Computed values

formula	case	theory	remark	core-level Zn 2p binding-energy shift (relative to its element's mean in the defect-free film) [eV]
a-InGaZnO4 at a low density of 5.53 g/cm³	Zn atom (with a share of the trapped electrons; neighbours O at 1.88, 2.14 and 2.14 Å; nearest metal In at 2.60 Å; 3.89 Å from the defect) at an O vacancy holding one H (charge -1; as H on metal; the missing O was bonded to 1 In and 2 Ga; nearest metals Ga at 1.6 Å, In at 2.3 Å, Ga at 2.6 Å, Zn at 3.5 Å and Ga at 3.5 Å)	LAK ΔSCF on r2SCAN geometries	not checked against measurements; a learned potential made the glass; metals trap two of the electrons, and in HSE06 such forms are almost never as stable as charge +1; includes a lasting rearrangement of the glass; without the cell's charged background, about 0.2 eV higher per unit of positive charge	-0.04